First-principles data

1. amorphous In-Ga-Zn oxide (In:Ga:Zn = 10:1:1), In atom (bonded to 5 O; 3.32 Å from the defect) at interstitial H (charge -1; as H on metal; nearest metals In at 1.9 Å, In at 1.9 Å, In at 2.4 Å, Zn at 2.7 Å and In at 3.0 Å): r²SCAN (remark: such values missed their lab check, which had only other elements; a learned potential made the glass; usually not the lowest form at this charge) ¹¹⁵In NMR quadrupolar coupling parameter C_Q 195 MHz, ηQ 0.58
2. Ni in place of one Pd atom 1.9 Å below the Pd(100) surface: rev-vdW-DF2 (remark: this method missed its lab check on pure metals; reference state: magnetic, but relaxed without spin) impurity segregation energy, E(this site) − E(same site type 3.9 Å deep) 0.05 eV
3. monoclinic ZrO2 (space group P21/c, no. 14), Pt_Zr center: r²SCAN (remark: the spin is unsure) number of unpaired spins in charge state +2 0.0, number of unpaired spins in charge state +1 1, number of unpaired spins in charge state 0 0.0, number of unpaired spins in charge state -2 0.0, number of unpaired spins in charge state -4 0.0, on-site magnetic moment of Pt in the +1 charge state, integrated over the PAW sphere 0.37 μB
4. silicon (100) surface (2×1) whose dimers each carry one hydrogen atom and one NH2 group, with all the groups on the same side of the row, surface N atom (bonded to 2 H and Si, and to Mg of the adsorbate; level with the adsorbate-free surface's top heavy atom; one of 2 alike) beside intact adsorbed MgCp2, θ = 0.85 nm⁻²: r2SCAN ΔSCF on r2SCAN+rVV10 geometries (remark: its lab check passed, but had no case like this; partly dissociated, with a bond stretched by over 18%) N 1s core-level binding energy (CLBE, from the surface's pre-adsorption vacuum level, aligned to one measured peak) 402.67 eV
5. clean TiN(100) surface, reaction [C2H3O2]* + Mo(NtBu)2(NMe2)2 → NMe2* + [C2H3O2]Mo(NtBu)2(NMe2)* (Mo(NtBu)2(NMe2)2 = bis(tert-butylimido)bis(dimethylamido)molybdenum) at a full inhibitor layer of acetic acid (bound by AcOH → C2H3O2* + ½ H2; 5.6 per nm²), 1.78 nm² supercell, gas pressure 10 Pa: transition-state theory on rev-vdW-DF2//r2SCAN+rVV10 (remark: not checked against measurements; from a constrained structure, not a true saddle; its electronic state is in doubt; with estimated vibrations) Arrhenius activation energy at 250 °C, relative to the adsorbed state 4.13 eV, log10(k/s⁻¹) from the adsorbed state at 250 °C -31.2
6. amorphous InGaZnO4 of low density (5.24 g/cm³), Zn atom (neighbours O at 1.84, 1.86, 2.07 and 2.13 Å; nearest metal Zn at 3.13 Å; 2.41 Å from the defect) at interstitial H (charge +1; as a hydroxyl; nearest metals Zn at 2.4 Å, Zn at 2.5 Å, In at 2.7 Å, Ga at 3.5 Å and In at 3.6 Å): LAK ΔSCF on r2SCAN geometries (remark: not checked against measurements; a learned potential made the glass; without the cell's charged background, about 0.2 eV higher per unit of positive charge) core-electron binding energy shift ΔCEBE of Zn 2p from the Zn mean in the defect-free film -0.05 eV
7. amorphous InGaO_x (In/Ga = 1/2), O atom (bonded to 3 Ga at 1.86 to 1.95 Å), quenched structure 1, no defects: r²SCAN (remark: such values missed their lab check; a learned potential made the glass) NQCC C_Q for ¹⁷O 4.34 MHz, ηQ 0.74
8. dissociation of adsorbed WF into adsorbed W and F on W(110): optB88-vdW//rev-vdW-DF2 (remark: this method puts whole depositions too far uphill) reaction energy with each species adsorbed separately 0.61 eV
9. CHCHCHC(ads) on O-precovered Ru(0001) with an O areal density of 9.8 × 10^14 cm⁻², 1.02 nm² surface supercell: optB88-vdW//rev-vdW-DF2 (remark: the same calculation in rev-vdW-DF2 missed its lab check on clean surfaces) formation energy referenced to gas-phase CH4 and H2 4.73 eV, weakening of adsorption relative to the clean surface (positive if weaker) 1.52 eV
10. silicon dangling bond with two Si neighbors and one O neighbor, near the interface of a HfO2/SiO2 bilayer on Si(001), 0.6 Å into the Si from interface 1, the upper (001) face of Si against SiO2, total charge 0, reaction: Si-H + HF → Si-F + H2: HISS (remark: one path at one site in one model; not checked against measurements) initial-state energy relative to the isolated neutral passivated site and gas-phase HF 0.63 eV, energy of the transition state with respect to a lone neutral passivated site and a free HF molecule 1.48 eV, energy of the final configuration relative to an isolated uncharged passivated centre and one HF molecule in vacuum -1.31 eV, reaction energy ΔEr with non-interacting reactants and non-interacting products -1.07 eV
11. pristine Co(0001), F atom (bonded to 3 Co of the surface; one of 2 alike) of reacted F2 (split into 2 × F (on Co)), θ = 1.19 nm⁻²: r2SCAN ΔSCF on r2SCAN+rVV10 geometries (remark: its lab check passed, but had no case like this; other products may be lower) F 1s core-level binding energy (CLBE, Fermi-level reference, aligned to one measured peak) 683.75 eV
12. Si–Si bond oxidation in Si(SiH3)(OH)F-SiH3 (Si cluster model) by aqueous HO2⁻, 3 additional explicit water molecules, 1 M etchant, stepwise oxidation: ωB97M-V/C-PCM//B3LYP-D4 (remark: this method missed its lab check) Gibbs free energy barrier at 25 °C (largest rise from the reactants or any preceding minimum) 36.9 kJ/mol, log10 of the per-bond transition state theory rate in s⁻¹ at 25 °C in 1 M etchant 6.3
13. c-Ge (Fd-3m) at a substitutional Te doping level of 3.4×10²⁰ cm⁻³ (atomic fraction 0.781%), periodic dopants in the neutral charge state, undoped r2SCAN lattice vectors, spin-orbit effects omitted, bottom of the conduction band taken at L: TASK on r2SCAN geometries (remark: the same calculation in HSE06 missed its lab check; the band edge that is followed isn't the host's outermost in this method; its carriers are neither clearly free nor bound) calculated energy gap change due to doping, between the band edges of host character -0.031 eV
14. In-Ga-Zn oxide (amorphous, 1:3:6 metal atomic ratio), Ga atom (bonded to 4 O; 2.78 Å from the defect) at interstitial H (charge +1; as a hydroxyl; nearest metals Zn at 2.5 Å, Zn at 2.7 Å, In at 2.7 Å, Zn at 2.7 Å and Ga at 2.8 Å): LAK on r2SCAN geometries (remark: such values missed their lab check; a learned potential made the glass; includes a lasting rearrangement of the glass) ⁷¹Ga quadrupolar coupling constant C_Q 21.8 MHz
15. gas-phase dissociative ionization e⁻ + NMe2 → MeN=CH2 + H⁺ + 2 e⁻, parent molecule: dimethylaminyl radical: B2GP-PLYP-D3(BJ)//ωB97X-D3(BJ) (remark: not checked against measurements) minimum energy thermochemically required for the reaction at 0 K 14.97 eV
16. non-polar orthorhombic HfO2 (space group Pbcn), film constrained in plane to the (011) net of the polar phase, biaxially strained by +1%, in its own energetically favored orientation: LDA (remark: not checked against measurements) minimum pseudocubic lattice parameter 4.851 Å, bpc (apc ≤ bpc ≤ cpc) 5.234 Å, largest of the three pseudocubic cell lengths 5.471 Å
17. gaseous IrF, name: iridium monofluoride: binary-encounter-Bethe (BEB) theory on Hartree-Fock orbitals with an ωB97M-V threshold (remark: not checked against measurements; its ionization threshold is unsure; Hartree-Fock's electronic state may differ from DFT's) electron-impact total ionization cross section (TICS) at 10 eV 0.0619 Å², electron-impact total ionization cross section (TICS) at 12 eV 0.324 Å², electron-impact total ionization cross section (TICS) at 15 eV 1.03 Å², electron-impact total ionization cross section (TICS) at 20 eV 2.38 Å², electron-impact total ionization cross section (TICS) at 30 eV 4.33 Å², electron-impact total ionization cross section (TICS) at 50 eV 5.92 Å²
18. Mo(CO)6-treated amorphous SiO2 (4.1 OH/nm², Mo(CO)5 adsorbed, CO released), reaction Mo(CO)5* + H2 → Mo(CO)4(H2)* + CO, 1.45 nm² surface unit cell: ωB97M-V//r2SCAN+rVV10 (remark: not checked against measurements; a higher saddle may lie on the way; an unconfirmed saddle; one patch of a glass that a learned potential made; the slab has a lower form) energy barrier with respect to the adsorbed state 0.97 eV, transition-state level, with the zero of energy at the separated reactants 0.91 eV
19. one added water molecule (whole or as two hydroxyls) in amorphous In-Zn oxide (In:Zn = 1:1), Fermi level at the conduction band minimum, against water vapour: HISS (remark: a learned potential made the glass; not checked against measurements, and a related check on crystals missed; without dispersion) standard deviation over sites beside voids of the formation energy (charge 0, as two hydroxyls) 0.41 eV, standard deviation over sites beside voids of the formation energy (charge 0, as a whole molecule) 0.34 eV
20. complexation equilibrium [Zn(H2O)6]²⁺ + C8H4O4²⁻ ⇌ [Zn(C8H4O4)(H2O)5] + H2O in water, ligand, in any protonation state: phthalate: ωB97M-V/SMD//B3LYP-D4 with no outer waters (remark: this method missed its lab check; the method's mean absolute error on like measurements is 8.1 log units) decadic logarithm of the complexation constant at 25 °C 10.9, standard molar Gibbs energy of reaction at 25 °C -62.1 kJ/mol
21. SiH3SiH* → SiH3* + SiH* on Si-terminated tetragonal MoSi2(112): rev-vdW-DF2 (remark: this method missed its lab check) transition-state energy relative to the adsorbed reactant 0.63 eV
22. bare Ge(100) slab with p(2×2) dimer buckling, C atom (bonded to H and 2 C) of intact adsorbed acetylacetone (enol), θ = 0.78 nm⁻²: HSE06 ΔSCF on r2SCAN+rVV10 geometries (remark: not checked against measurements) C 1s binding energy shift relative to C bonded to H and 2 C in gas-phase acetylacetone -1.66 eV
23. gas-phase dissociative attachment (e + Si(NH3) → NH3 + Si⁻): B2GP-PLYP-D3(BJ)//ωB97X-D3(BJ) (remark: not checked against measurements) minimum energy thermochemically required for the reaction at 0 K -0.34 eV
24. Hf3Al3C5 (space group P63/mmc), r2SCAN structure: PBEsol ballistic-limit conductance per cross-sectional area, current crossing the (0001) plane 0.0401 ×10¹⁵ S/m², ballistic-limit conductance per cross-sectional area, current crossing the (10-10) plane 0.291 ×10¹⁵ S/m², ballistic-limit conductance per cross-sectional area, current crossing the (11-20) plane 0.291 ×10¹⁵ S/m², ballistic-limit conductance per cross-sectional area, current crossing the (10-11) plane 0.290 ×10¹⁵ S/m²
25. hydroxylated α-Al2O3(0001), with 15.3 bridging OH per nm², O atom (in a molecule with no bond to the surface; bonded to C; accepting 3 H bonds from O) of intact adsorbed hexafluoroacetylacetone (enol), coverage 0.73 per nm²: r2SCAN ΔSCF on r2SCAN+rVV10 geometries (remark: its lab check passed, but had no case like this; at best metastable, as a reacted form is lower) O 1s core-level shift excluding final-state screening, relative to the same line of the substrate 3.40 eV
26. isolated Mn atom on substrate-free 1H-WS2 single layer with a same-side S vacancy pair on nearest-neighbour sites of the upper face: r2SCAN+rVV10 (remark: this method missed its lab check) adsorption energy at the most stable site, relative to the isolated atom (positive = bound) 3.25 eV, transition-state energy for penetration relative to the free atom 0.86 eV, energy at the most stable site relative to bulk Mn 0.21 eV, energy change on moving one Mn atom from the bulk to the transition state for crossing the sheet 4.32 eV, energy relative to an adatom on the pristine sheet at its deepest site -2.62 eV, energy of the penetration transition state referenced to the adatom on the pristine sheet 1.49 eV
27. oxygen vacancy near the a-SiO2/a-InGaZnO4 interface (model 2), d_int = 2.1 Å (in a-InGaZnO4, from interface #2): r²SCAN (remark: one site in one model; shallow levels aren't counted; a lower structure may be missing) stable charge state q for any EF in the a-InGaZnO4 gap 2 e
28. Co at the Rh/TiN coincidence phase boundary with (111) planes facing each other and Ti-terminated TiN, areal solute density 1/1.00 nm⁻², commensurate 16:13 surface cells, θ = 13.9°, ε(TiN) = -0.4%, -0.4%: r²SCAN (remark: not checked against measurements; an idealized interface, with no sites tried inside the TiN) segregation energy at the most stable site, relative to a substitutional site in bulk Rh (negative = favorable segregation) -0.02 eV
29. 4H-SiC (space group P63mc), P on Si's site next to interstitial O, 4H polytype, charge +1, C1 symmetry: RPBE at r2SCAN's lattice (remark: the defect has a further local mode, which wasn't calculated) O–C bond length at the defect 1.401 Å, mean P–C distance (defect P to 4 C neighbours) 1.805 Å
30. ZnO (P63mc) with Si on 2.78% of the Zn sites (1.2×10²¹ cm⁻³), periodic array of neutral dopants, at the undoped r2SCAN lattice, no spin-orbit coupling: r²SCAN (remark: the same calculation in HSE06 missed its lab check) rigid-band blue shift of the absorption edge of the undoped host at the same electron density 1.891 eV, optical mass m_opt of the unperturbed host bands filled to the same electron concentration 0.566 mₑ, unscreened Drude plasma frequency of the pure host with equivalent rigid-band electron doping 2.39 eV
31. monoclinic Al7BN8 (space group Cm, no. 8), Ga_B center, chemically ordered alloy: r²SCAN (remark: may be far off, from a poor partition) Q_Bader(Ga), q = 0 1.67 e
32. AgBi6S9 (space group C2/m), r2SCAN structure, axes b < a < c: HSE06 + Boltzmann transport with a constant mean free path (remark: the same calculation in r2SCAN missed its lab check; without dispersion, so weakly bound layers or chains may lie too far apart; so anisotropic that a polycrystal's value can lie far from the mean; numerically unsure, as it hardly conducts in one direction) apparent carrier concentration from the magnitude of the mean Hall coefficient at 295 K 0.0891 ×10²² cm⁻³